Compound & Symmetry & System & Functional & Average outward displacement of the defect's nearest neighbors [Å] & Maximum change in position of a host atom [Å] \\
\hline
Si2CGe & P-4m2 & neutral C vacancy, 32-atom cell & GGA-PBEsol & -0.198 & 0.326 \\
WMoSSe$_{3}$ & P3m1 & neutral Mo$_{W}$, 24-site supercell & PBE+D3(BJ) & -0.004 & 0.006 \\
InAlSb2 & P-4m2 & neutral In-on-Al antisite, 32-atom cell & GGA-PBEsol & 0.120 & 0.120 \\
CoPd3 & Pm-3m & neutral Pd-on-Co antisite, 32-atom cell & GGA-PBE & 0.041 & 0.041 \\
TiSi$_{4}$C$_{5}$ & R3m & neutral v$_{Si}$ (site 1 of 4), 40-site supercell & r²SCAN & 0.301 & 0.379 \\
β-Si3N4 & P63/m & neutral Si vacancy, 28-atom cell & GGA-PBE & 0.131 & 0.196 \\
MgZnO2 & Cmmm & neutral O vacancy (site 2 of 2), 32-atom cell & GGA-PBEsol & -0.109 & 0.203 \\
Mo$_{2}$S$_{2}$SeTe & P3m1 & neutral v$_{Mo}$ (next to 3 S and 3 Te), 24-site supercell & rev-vdW-DF2 & -0.053 & 0.162 \\
clausthalite (PbSe) & - & neutral v$_{Pb}$, 32-site supercell & GGA-PBE & 0.048 & 0.072 \\
Si$_{3}$As$_{4}$ & P-43m & neutral v$_{Si}$, 28-site supercell & DFT-LDA & -0.630 & 0.822 \\
LiIn & Pm-3m & neutral Li$_{In}$, 32-site supercell & GGA-PBEsol & -0.001 & 0.038 \\
CsOs$_{2}$O$_{6}$ & I4$_{1}$/amd & neutral v$_{Os}$, 36-site supercell & GGA-PBEsol & 0.122 & 0.260 \\